When orthorhombic Y2AgS (Cmcm) is calculated with r²SCAN, the magnetic moment is 0.00 μB/atom.
We ran r²SCAN+rVV10 on tetragonal BiScO4 (I4_1md) and found that its magnetic moment is 0.00 μB/atom.
We ran r²SCAN on Heusler Pd2HfSn (Fm-3m) and found that its magnetic moment is 0.00 μB/atom.
We ran r²SCAN on Ta3S4 (P63/m) and found that its magnetic moment is 0.00 μB/atom.
We ran r²SCAN+rVV10 on orthorhombic NdTh2As3 (Immm) (remark: 4f moments left out) and found that its magnetic moment is 0.00 μB/atom.
We ran r²SCAN on monoclinic TiSnSi (C2/c) and found that its magnetic moment is 0.00 μB/atom.
When tetragonal Zn2SnO4 (P4_122) is calculated with r²SCAN, the magnetic moment is 0.00 μB/atom.
When hexagonal V4AlGeC2 (P-6m2) is calculated with r²SCAN, the magnetic moment is 0.00 μB/atom.
We ran r²SCAN on hexagonal LaAuO2 (P6_3/mmc) and found that its magnetic moment is 0.00 μB/atom.
When Sr2ZnTeO6 (C2/m) is calculated with r²SCAN, the magnetic moment is 0.00 μB/atom.
We ran r²SCAN on tetragonal Fe5Ni4 (I4/mmm) and found that its magnetic moment is 1.87 μB/atom.
We ran HSEsol on tetragonal CuZn2GaTe4 (I-42m) and found that its magnetic moment is 0.00 μB/atom.
When Pb5Zr2Ti3O15 (Pmm2) is calculated with r²SCANh, the magnetic moment is 0.00 μB/atom.
We ran r²SCAN on Fe6GaAl5 (Cmmm) and found that its magnetic moment is 0.00 μB/atom.
When UZrC2 (R-3m) is calculated with r²SCAN, the magnetic moment is 0.00 μB/atom.
When trigonal Fe2Ga3 (P-3m1) is calculated with r²SCAN (remark: the magnetic order is undecided), the magnetic moment is 0.00 μB/atom.
We ran B3LYP on LiCuZrTe3 (Pnma) and found that its magnetic moment is 0.00 μB/atom.
When Sr2MnTiO6 (Fm-3m) is calculated with r²SCAN+U, the magnetic moment is 0.00 μB/atom.
We ran r²SCAN on orthorhombic CsSrBr3 (Pnma) and found that its magnetic moment is 0.00 μB/atom.
When monoclinic CuMgInTe3 (Cm) is calculated with HSE, the magnetic moment is 0.00 μB/atom.
When orthorhombic SrGaP (Pnma) is calculated with r²SCAN, the magnetic moment is 0.00 μB/atom.
When tetragonal Lu4HfN4 (I4/m) is calculated with r²SCAN, the magnetic moment is 0.00 μB/atom.
We ran r²SCAN on monoclinic LaPt2Ge2 (P2_1/c) and found that its magnetic moment is 0.00 μB/atom.
We ran r²SCAN on rhombohedral Sc2Co3Cu (R-3m) and found that its magnetic moment is 0.56 μB/atom.